First-principles data

Within HSE06, Tl substituting for Cd (site 1 of 4) in Cd4Zn3Te7 in R3m (1 in 12) is found to have a substitution energy of 1.51 eV.

P substituting for Te (6-fold site) in hexagonal Sb2Te in P-3m1 (1 in 12) was studied in r²SCAN+D3(BJ), where its substitution energy equals 0.69 eV.

Within rev-vdW-DF2, a Cd-on-Ga substitution (site 2 of 5) in tetragonal Y₂PdGa₇ in P-4m2 (1 out of 28) (remark: doubtful: it includes the strain energy of another functional's geometry) is found to have a substitution energy of 0.05 eV.

Within PET-OMat-S (machine-learned potential), a Si-on-Sb substitution (next to 3 Ga and 1 In) in monoclinic InGa₅Sb₆ in P2 (1 out of 12) is found to have a substitution energy of 0.59 eV.